Calculated properties

Q: What does r²SCAN+rVV10 give for K2NiS2 (Immm)?
A: The ε(0) is 8.1.

Q: What does r²SCAN give for Ta2ReB2 (P4/mbm)?
A: The E_form is -0.77 eV atom⁻¹.

Task: estimate the r²SCAN result for ordered W0.8Mo0.2 (I4/m).
Answer: crystal density 17.42 g/cm^3, decomposition energy (negative if stable) 2 meV atom⁻¹, cohesive energy (E_coh) 7.50 eV atom⁻¹ and total DOS at the Fermi energy 0.41 per eV per atom

Task: estimate the r²SCAN, of the electrons alone, at long wavelengths result for ordered K0.5Na0.5LiSO4 (P-3m1).
Answer: birefringence Δn 0.027 and refractive index n 1.476

Task: estimate the r²SCAN result for tetragonal double perovskite strontium zinc tungstate.
Answer: crystal density 6.92 g/cm^3, decomposition energy (negative if stable) -11 meV atom⁻¹ and cohesive energy (E_coh) 5.72 eV atom⁻¹

Q: What does GGA-PBE give for LiGa2SbO6 (R3)?
A: The effective hole mass mh* along the direction of largest mass is 3.20 m0, the density of states effective mass of holes mdh is 9.15 m0, the VB1–VB2 splitting at the VBM is 0.27 eV and the smallest energy separation to the next band among states near the valence band maximum is 0.01 eV.

Task: estimate the r²SCAN+rVV10 result for Li3HSe (Pm-3m).
Answer: E_form -1.02 eV atom⁻¹

Task: estimate the G0W0 from r²SCAN result for Li2CaTeI2 (I4/mmm) (start: r²SCAN).
Answer: G0W0-corrected r2SCAN minimum direct band gap 4.28 eV and energy difference between the lowest direct and fundamental quasiparticle gaps (G₀W₀, r²SCAN starting point) 0.02 eV

Q: What does G0W0 from r²SCAN (with r²SCAN's spin-orbit coupling added) give for Na2InAlTe4 (I-42m)?
A: The theoretical minimum direct band gap (G0W0+SOC) is 2.20 eV and the theoretical G0W0+SOC direct–fundamental gap difference is 0.17 eV.

Q: What does r²SCAN give for HNaO4Rh2 (P21/m)?
A: The magnetization M is 0.00 Bohr magnetons per atom.

Q: What does r²SCAN give for LiLu3O4 (Pm-3m)?
A: The volume is 11.9 Å³ per atom.

Task: estimate the r²SCAN result for B4P4N4Se3 (C2/m).
Answer: theoretical Kane energy at the minimum direct band gap 0.00 eV